DFT results

At the HSE level, a (001)-oriented surface of BaPdGa (space group P2_13, #198) (film 10.2 angstroms in thickness) shows a density of states within about 0.2 eV of the Fermi level of 0.420 states/eV per atom. At the HSE12s level, Ni7Zn3 (space group C2/m, #12) (remark: doubtful: the run may have ended in a false, metastable or unconverged electronic or spin state) shows a density of states within about 0.2 eV of the Fermi level of 0.263 states/eV per atom and a spin polarisation near the Fermi level of -20.46 %. According to GGA-PBEsol, Ce2O2S (space group P-3m1, #164) has a density of states within about 0.2 eV of the Fermi level of 2.086 states/eV per atom and a largest spin moment on one atom of 0.849 μB. At the LDA level, a (001)-oriented surface of ordered Zr0.5Ti0.5N (space group I4_1/amd, #141) (film 6.6 angstroms in thickness) shows a density of states within about 0.2 eV of the Fermi level of 0.455 states/eV per atom.